Calculated properties

r²SCAN gives RuAl (CsCl prototype), Σ3 (111)[1-10] symmetric tilt grain boundary, Ti on Al site (segregation site: most compressed Al, boundary area per solute atom = 0.62 nm²) (remark: not checked against measurements) an E_seg vs. substitutional solute in bulk RuAl (E_seg < 0: segregation favored) of 0.27 eV.